Calculated properties

1. Mo4Ru6CoNi in Cm, #8: r²SCAN density of electronic states g(E) within roughly 0.4 eV on either side of the Fermi level 0.984 states/eV per atom, Mo2Ru3Ni–Mo2Ru3Co mixing energy (P3m1 endmembers as reference) 12.95 meV/atom
2. A15 V3Ge in Pm-3n, #223, vanadium-site chromium, 1 in 24: r2SCAN+SOC density of electronic states g(E) within roughly 0.4 eV on either side of the Fermi level 1.155 states/eV per atom
3. La5Ag2Sb in I4/mcm, #140, neutral vacancy on the silver sublattice, 32-atom cell: HSE density of electronic states g(E) within roughly 0.4 eV on either side of the Fermi level 0.947 states/eV per atom
4. Ti2InN in R-3m, #166, indium-site tin, 1 in 7: HSEsol density of electronic states g(E) within roughly 0.4 eV on either side of the Fermi level 0.372 states/eV per atom